DFT results

[DFT (r2SCAN)] CsCdGaF6 (Imma, #74): effective electron mass in the b direction = 0.51 m0, electron mass parallel to the a-axis = 0.54 m0, me* along c = 0.55 m0
[DFT (r2SCAN)] calcium sulfite (P21/m, #11): me* (24° from [101]) = 0.82 m0, effective electron mass in the b direction = 1.1 m0, me* (4° from [10−1]) = 1.6 m0
[r²SCAN+rVV10] HfZrSeS5 (Pm, #6): electron mass 2° off the a-axis = 0.32 m0, effective electron mass in the b direction = 0.50 m0, electron effective mass at 2° from the normal to the ab plane = 4.4 m0
[r²SCAN+rVV10] Tl2SeS2 (Cmc21): electron mass parallel to the a-axis = 0.20 m0, me* along c = 0.25 m0, effective electron mass in the b direction = 0.84 m0
[r²SCAN+U] Rb2Ce2Fe4O9 (Cmmm, #65): electron mass parallel to the a-axis = 1.3 m0, me* along c = 1.6 m0, effective electron mass in the b direction = 7.0 m0
[r²SCAN+rVV10] CH4N6 (P21/c, #14): effective electron mass in the b direction = 6.8 m0, me* (12° from [10−1]) = 7.6 m0, me* (16° from [101]) = 27 m0
[r²SCAN+U+rVV10] Rb3CaMn2Cl9 (P-3m1, #164): effective mass of conduction electrons within the a–b plane = 4.3 m0, me* along c = 26 m0
[r²SCAN+rVV10] K2TcI4Cl2 (C2/m): effective electron mass in the b direction = 3.6 m0, me* along c = 5.5 m0